First-principles data

Ca2HfZrSb4 (P2/m), neutral Hf-on-Ca antisite (site 1 of 2), 32-atom cell; BLYP; N(E) within ~0.4 eV of E_F: 0.347 states/eV per atom
MgLaSn (100) (#139), thickness t = 9.1 Å; DFT-PBEsol; surface energy σ: 1.10 J/m^2
europium(II) chloride (EuCl2) (#62), (010) facet, thickness t = 8.8 Å; DFT-HSE06; computed bandgap: 3.50 eV
Zr4N5, (100) film, about 11 Å thick, with P for the outermost N; DFT (LDA); electron work function: 4.38 eV
DyH2 (Fm-3m); DFT (LDA); N(E) within ~0.2 eV of E_F: 3.728 states/eV per atom; average Fermi velocity: 0.505 10⁵ m/s; electron spin polarization in an energy window around E_F: -93.50 %; maximum atom-resolved spin moment: 4.694 Bohr magnetons
CdHgSSe (#8); PET-OMAD-S (machine-learned potential); V/N: 26.7 Å^3/atom
CN (Pnnm), Be substituting for N, 1 in 16; DFT-PBEsol (remark: doubtful: the moment doesn't fit the electron count, so bands are partly filled on this k-mesh); net spin magnetic moment per cell: 0.874 Bohr magnetons; maximum atom-resolved spin moment: 0.148 Bohr magnetons
AgIn3Sn2S8 (R3m), Te substituting for S (next to 1 Ag, 2 In and 1 Sn), 1 in 16; DFT-r2SCAN; lattice constant a: 8.006 Å; c: 18.58 Å; mean distance between the dopant and its 4 nearest neighbours: 2.879 Å; volume change per atom: 2.520 %
ScAgTe2 (001) (#113), thickness t = 13.7 Å; HISS+SOC; electron affinity: 3.92 eV
Zr2Ti2VN5 (#107), Va_N^0 defect (next to 2 Ti and 4 Zr), relative to the pure elements, supercell of 50 atoms; DFT-r2SCAN; E_f: 2.96 eV
C49 HfSi2 (Cmcm), Ga substituting for Si (next to 6 Hf and 2 Si), 12.5% Ga; TM; N(E) within ~0.4 eV of E_F: 0.181 states/eV per atom
CoNi3 (11-20) (#166), thickness t = 3.7 Å; DFT-HSE06; magnetic moment: 1.17 μB/atom
Pb4CdTe5 (C2/m), (100) surface, 3.9 Å film; DFT-r2SCAN; VBM depth below vacuum: 4.50 eV
Mg2Hg4Se3Te3 (#1), v_Mg^0 defect (next to 3 Se and 1 Te), relative to the pure elements, supercell of 36 atoms; WC (remark: doubtful: it includes the strain energy of another functional's geometry); E_f: 4.25 eV
YCuSi (11-20) (#194), thickness t = 4.1 Å; r2SCAN+D3(BJ)-ATM; computed bandgap: 0.28 eV
Hf6N5 (C2/m), (110) surface, 4.6 Å film; DFT-HSE06 (remark: doubtful: it includes the strain energy of another functional's geometry); surface energy σ: 2.30 J/m^2
CuBiMo2O8 (P1), neutral Bi-on-Mo antisite (5-fold site), 36-atom cell, from the pure elements; DFT-PBEsol; E_f: 4.33 eV
NbIrCo2 (#123), Ni_Co defect, site fraction 1/16; MACE-MPA-0 (machine-learned potential); substitutional energy: -0.22 eV
NaTl2CrCl6 (P-3m1); DFT-r2SCAN; formation energy per atom: -1.53 eV per atom
AgCu7 (110) (#123), thickness t = 9.2 Å; DFT-r2SCAN; ⟨d_NN⟩: 2.479 Å; extent of the slab's atomic coordinates along the surface normal: 8.076 Å; shortest interatomic contact: 2.435 Å
kesterite CZTS, Ni_Zn defect, site fraction 1/4; r2SCAN+rVV10; computed energy of the lowest unoccupied state relative to the highest occupied state: 0.000 eV
AuSn3Sb (001) (#14), thickness t = 11.9 Å; DFT-PBEsol; electron work function: 4.08 eV
PtTe (#166), Sn_Pt defect, site fraction 1/14; rVV10; substitutional energy: 0.70 eV
MnFe3Co (010) (#8), thickness t = 7.9 Å; DFT-PBEsol; ⟨d_NN⟩: 2.378 Å; extent of the slab's atomic coordinates along the surface normal: 5.965 Å; shortest interatomic contact: 2.352 Å